Simulation summary

compound & space group & theory & remark & energy of mixing ΔE$_{mix}$ (reference states: SrTiO$_3$ and SrSnO$_3$, both in space group Pm-3m) [meV atom⁻¹] \\
\hline
Sr$_2$TiSnO$_6$ & Fm-3m, #225 & PET-MAD-S 1.6 (machine-learned potential) & doubtful: the cell and its end members may not have kept one structure & -4.898 \\